Calculated properties

Formula, Space group, System, Functional, Remark, Result
(110) CuCl, -, "reaction Cu* + SMe2(g) → Cu(SMe2)* at a top Cu atom (originally bonded to 3 Cl), 1.60 nm² cell", r²SCAN+rVV10, "not checked against measurements; the whole slab distorted, so it may not be the real surface", reaction energy of the ligand's uptake -1.13 eV
reaction Si2Cl6* → 2 SiCl3* on Co/Si-terminated CoSi(100) precovered with 2.6 Me-amd per nm², -, "1.56 nm² cell, Me-amd: N,N'-dimethylacetamidinate", RPBE//rev-vdW-DF2, "the barrier may be too high, as the path starts above the reactants' lowest state; the barrier may be too low, as DFT didn't follow the whole path; the reactant is unbound in this method, so this means little", activation barrier from the adsorbed reactant 0.62 eV
InP, F-43m, "cleavage on the (111) plane, with a stepped cut in a cell of 8.35 × 8.35 Å at 60°", HSE06 on r²SCAN geometries, not checked against measurements; may depend on the slab's thickness, "relaxed work of separation (both faces together, for the lowest structure found in r2SCAN) 1.751 J/m²"
Si-N bond-breaking reaction in wet etching of silicon nitride by aqueous F⁻ (cluster model Si(NH2)3-NH2), -, "no further explicit waters, etchant at 1 mol/L, associative path", LC-ωPBE-D3(BJ)/SMD//B3LYP-D4, "this method missed its lab check; with so few waters the separated reactants lie too high, so the etchant seems too reactive", "Gibbs energy of the reactant complex relative to the separated reactants (25 °C) 10.8 kJ/mol; Gibbs energy of the first transition state relative to the separated reactants (Si-F forms, 25 °C) 41.8 kJ/mol; Gibbs energy of the intermediate relative to the separated reactants (adduct, 25 °C) 20.7 kJ/mol; Gibbs energy of the second transition state relative to the separated reactants (Si-N breaks, 25 °C) 126.3 kJ/mol; Gibbs energy of the product complex relative to the separated reactants (25 °C) 64.8 kJ/mol"
Al3Ni2, P-3m1, one F atom captured by the Ni monovacancy, PBEsol on rescaled r²SCAN geometries, not checked against measurements, log10 of the vacancies per host atom needed to trap half of the F (100 °C) -13.2; log10 of the vacancies per host atom needed to trap half of the F (400 °C) -7.5; log10 of the vacancies per host atom needed to trap half of the F (800 °C) -4.8
"slab model of the orthorhombic Pca21 Hf0.5Zr0.5O2 (101) surface (free-standing, 8 cation layers)", -, "polar axis c, Hf and Zr in alternate planes, with 3 NH3 taken up on each face per 37 Å² cell", r²SCAN+rVV10, not checked against measurements; it may have no barrier to the lower form; only metastable, effective coordination number in cation layer 7 (counted from the polarization's positive face) 6.3; effective coordination number in cation layer 8 (counted from the polarization's positive face) 6.4
H2SO5-induced Ge–Ge bond oxidation in a Ge(GeH3)(OH)2-GeH3 cluster modeling elemental Ge under aqueous conditions, -, "3 further explicit waters, etchant at 1 mol/L, its parts already together, multistep oxidation", PBE0-D3(BJ)/SMD//B3LYP-D4, this method missed its lab check, "Gibbs energy of the reactant complex relative to the separated reactants (25 °C) -5.1 kJ/mol; Gibbs energy of the intermediate relative to the separated reactants (adduct, 25 °C) 22.0 kJ/mol; Gibbs energy of the second transition state relative to the separated reactants (2 Ge-O bonds form, Ge-Ge breaks, O-O breaks and 2 H transfers, 25 °C) 83.3 kJ/mol; Gibbs energy of the product complex relative to the separated reactants (25 °C) -382.3 kJ/mol"
Ti_Al at the Σ7 (321)[-111] STGB in CsCl-type RuAl, -, 1.0 solute atoms per nm², DFT (r2SCAN), not checked against measurements; the solute's site lies off the boundary plane, segregation energy from the same sort of site in bulk RuAl (negative if bound) (most stable site) 0.03 eV
wurtzite aluminium nitride, -, "magnesium incorporated on the aluminum sublattice paired with an aluminum vacancy defect, charge -1, spin 3/2, about Cs symmetry, nucleus: N with 2 Al at 1.83 Å and 1 Mg at 2.02 Å, with the most spin", hybrid DFT (HSE06), -, net p spin on the atom (in its PAW sphere) 0.506 electrons
Rh(C2H4)2(acetylacetonate) adsorbed on the Rh(111) surface pre-covered by 15.9 Zn atoms per nm², -, "1.57 nm² cell, acac: acetylacetonate", rev-vdW-DF2, -, longest Rh-C bond length within the adsorbate 2.13 Å; longest C-C bond length within the adsorbate 1.51 Å; Rh-O bond length within the adsorbate 2.04 Å; C-O bond length within the adsorbate 1.28 Å
C, Fd-3m, "S on C's site, net spin 0 μB at charge +2 and 1 μB at charge +1", DD-r²SCAN, "such barriers missed their lab check, and real ones can be far lower", Marcus capture barrier (hole capture at charge +1) 2.18 eV
reaction Ti(CH3NCH2)(N(CH3)2)Cl2* → Ti(N(CH3)2)Cl2* + CH3NCH2* on Si-terminated C49-TiSi2(021) (axes a < c < b), -, -, harmonic transition-state theory on r²SCAN+rVV10//rev-vdW-DF2, the same calculation in rev-vdW-DF2 missed its lab check on barriers, "log10 of the forward rate constant in s⁻¹ (200 °C) 4.9; log10 of the forward rate constant in s⁻¹ (300 °C) 6.4; log10 of the forward rate constant in s⁻¹ (400 °C) 7.4; log10 of the backward rate constant in s⁻¹ (300 °C, per site at unit coverages) 7.3"
Fe 5-atom cluster supported on TiN(111) with a complete NH layer occupying the next layer of N sites, -, "lowest form found, unreacted with the surface", RPBE, the same calculation in r2SCAN+rVV10 missed its lab check; rests on an intact structure that is metastable against reacting with the surface; its magnetic state differs between methods; an idealized termination, binding energy per atom against isolated adatoms (positive if bound) 0.12 eV; energy to detach one atom as an isolated adatom -0.44 eV; energy per atom relative to the bulk metal 1.84 eV; binding energy per atom against free atoms (positive if bound) 2.44 eV
"amorphous SiO2 of ordinary density, built by bond switching", -, "one NO molecule, at one cell's bottleneck, in a ring of 7 Si and 7 O atoms, centred 2.3 Å from the nearest atom of the undisturbed glass, closest contact N to O 2.52 Å", r²SCAN on r²SCAN+rVV10 geometries, not checked against measurements; the glass is a bond-switching model; the search can miss sites where the gas takes an electron or reacts, "barrier to permeation (highest point of the easiest path through the glass, relative to the free gas) 0.95 eV; barrier to diffusion (highest point of the easiest path through the glass, relative to the lowest site) 1.07 eV"
GeSi3, P-4m2, "tellurium incorporated on the germanium sublattice, an ordered alloy, in the growth that favours it most, with chemical potentials relative to the elements of -0.21 eV for Te and 0 eV for Ge", r²SCAN with HSE06 band edges, the defect may not keep this charge in a larger cell; not checked against measurements, formation energy with Fermi level at valence band top (charge -1) 3.91 eV
the gas-phase dissociation GaMe2(iPr-amd)⁻ → GaMe2⁻ + iPr-amd, -, "iPr-amd: N,N'-diisopropylacetamidinato", ωB97M-V//ωB97X-D3(BJ), not checked against measurements; the ion is at best metastable; a dipole-bound anion wouldn't show in this basis, dissociation energy at 0 K 2.44 eV
interstitial H in amorphous In-Ga-Zn oxide (In:Ga:Zn = 1:4:1), -, "174-atom sample no. 5, Fermi level at the conduction band minimum, against ½H2", HISS, a learned potential made the glass; not checked against measurements, "formation energy at the most stable site (charge -1, as a hydroxyl beside two trapped electrons) -0.17 eV"
the aqueous cleavage of the Si-O bond of Si(OH)2F-OH by F⁻ with NH4⁺, -, "3 further explicit waters, etchant at 1 mol/L, its parts already together, associative path", LC-ωPBE-D3(BJ)/SMD//B3LYP-D4, this method missed its lab check; a structure keeps a stray imaginary mode, "Gibbs energy of the second intermediate relative to the separated reactants (adduct, 25 °C) 47.4 kJ/mol"
Mo3Al, Pm-3n, "P trapped at a vacancy of Mo, P next to 11 Mo and 1 Al, one Al atom moved from its own site to a site of Mo", PBEsol on rescaled r²SCAN geometries, not checked against measurements, "binding energy of interstitial P to the vacancy (positive if they attract, without zero-point energy) 6.90 eV; binding energy of interstitial P to the vacancy (positive if they attract, with zero-point energy from r2SCAN) 6.93 eV"
one adsorbed Au atom on a (111)-oriented Ag substrate compressed by 3% along both in-plane directions, -, -, DFT-PBEsol, the same calculation in r2SCAN+rVV10 missed its lab check on metal adatoms, adsorption energy from the free atom (negative if bound) -2.808 eV
all-amorphous ZrO2-on-SiO2 stack, -, "interstitial H (charge -1; 2.5 Å into the amorphous SiO2 from the interface; nearest its centre are H at 0.0 Å, Si at 1.4 Å and O at 2.3 Å) in a stack", PBEsol on HSE06 geometries, atoms' shifts narrowly missed their lab check; one small model of the interface, initial-state O 1s binding-energy shift caused by the defect (one atom 3.4 Å from the defect's centre) -0.05 eV; initial-state O 1s binding-energy shift caused by the defect (one atom 3.7 Å from the defect's centre) -0.04 eV; initial-state O 1s binding-energy shift caused by the defect (one atom 3.8 Å from the defect's centre) -0.31 eV
rutile germanium oxide, P42/mnm, "silicon incorporated on the germanium sublattice paired with a germanium vacancy defect, charge -3, spin 1/2, about C1 symmetry, nucleus: Ge with 6 O at 1.86 to 1.91 Å, 4.37 Å from the atom with the most spin", r²SCAN on HSE06 geometries, the isotropic part lacks core polarization, isotropic ⁷³Ge hyperfine coupling a 0.99 MHz; axial ⁷³Ge hyperfine coupling b (A∥ = a + 2b) -0.03 MHz
gas-phase dissociation Ru(CO)2(tBu-dad)⁺ → Ru(CO)2⁺ + tBu-dad, -, "tBu-dad: 1,4-di-tert-butyl-1,4-diazabutadiene", ωB97M-V//ωB97X-D3(BJ), not checked against measurements; far from the other functionals, dissociation energy at 0 K 4.38 eV
MgZnO2 (Pmc21) with Ce on 12.5% of the Mg sites (2.6×10²¹ cm⁻³), -, "ordered alloy, periodic array of neutral dopants, at the undoped r2SCAN lattice, no spin-orbit coupling", LAK on r²SCAN geometries, not checked against measurements, mean energy of the lowest majority-spin Ce f level in the conduction band (above the valence band edge) 3.64 eV; bottom of the lowest majority-spin Ce f level in the conduction band (above the valence band edge) 3.59 eV; top of the lowest majority-spin Ce f level in the conduction band (above the valence band edge) 3.66 eV; filling of the lowest majority-spin Ce f level in the conduction band 100 %; share on Ce of the lowest majority-spin Ce f level in the conduction band 96 %
pre-reaction complex of the gas-phase protolysis HfCl4 + CH3CH(CH3)OH → Hf(CH3CH(CH3)O)Cl3 + HCl, -, singlet, ωB97X-D3(BJ), -, H-Cl distance (bond that the reaction forms) 2.65 Å; H-Cl Mayer bond order (bond that the reaction forms) 0.02
cristobalite-like GeSe2, I-42d, Ni on Ge's site, hybrid DFT (HSE06), a charge may not be stable; a further charge may be stable; this method missed its lab check, highest stable charge 1 e
amorphous hydrogenated silicon with 10 at.% hydrogen content (simulated as H12Si108), -, "reaction Si-Si + HCl → Si-Cl + H-Si of one molecule with one Si-Si bond, at one 2.29 Å bond picked as typical, with the attacked Si bonded to 1 H and 3 Si, and the leaving Si to 4 Si at angles of 103°, 113° and 123° to the bond, with the molecule beside it, before it reacts", r²SCAN+rVV10, a learned potential made the glass, distance from the attacked Si to the leaving Si 2.30 Å; distance from the attacked Si to the molecule's Cl 2.90 Å; distance from the molecule's Cl to the transferred H 1.31 Å; distance from the leaving Si to the transferred H 2.53 Å
"BSG (Si30B8O72, B:Si = 4:15)", -, "reaction B-O + H2 → B-H + H-O of one molecule with one B-O bond, at the bond with the lowest transition state found", r²SCAN+rVV10, "barely checked against measurements; the glass is a bond-switching model; probably about 0.2 eV too low, to judge by coupled cluster on molecules", activation barrier (from the molecule's lowest state beside the bond) 1.86 eV
gaseous Ga2(NHtBu)2Cl4, -, "from the crystal with space group P21/c, 2 formula units per primitive cell", rev-vdW-DF2, -, lowest harmonic wavenumber 10 cm-1
"hydroxylated monoclinic HfO2(-111), with 2.3 terminal OH and 2.3 bridging OH per nm²", -, "surface Hf atom (bonded to 6 O, and to O of the adsorbate; 1.6 Å below the adsorbate-free surface's top heavy atom) beside the adsorbed product of the step O-GaEt2* + H2O → O-GaEt(OH)* + C2H6 (earlier: GaEt3 binds at O-H and loses Et as C2H6), coverage 0.76 per nm²", r²SCAN+rVV10, the product may have lower forms, shortest bond length Hf-O 2.07 Å; longest bond length Hf-O 2.29 Å; bond length Hf-O (to the adsorbate) 2.20 Å
Zr(cyclo[C(CH2)CHCHCHCH])(CH3O)(MeCp)(CH3) adsorbed on Si-terminated ZrSi2(021) (axes c < a < b), -, -, optB88-vdW//rev-vdW-DF2, the same calculation in rev-vdW-DF2 missed its lab check, "formation energy (against Zr(s), CH4(g), H2O(g) and H2(g)) 9.86 eV"
amorphous indium-gallium oxide (1:1 In:Ga), -, "O atom (bonded to 2 In and 1 Ga; 2.74 Å from the defect) at interstitial H (charge -1; as H on metal; nearest metals Ga at 1.7 Å, In at 1.8 Å, Ga at 2.7 Å, In at 3.1 Å and Ga at 3.3 Å)", HSE06 on r²SCAN geometries, such values missed their lab check; a learned potential made the glass; usually not the lowest form at this charge; includes a lasting rearrangement of the glass, quadrupole coupling C_Q of ¹⁷O 5.63 MHz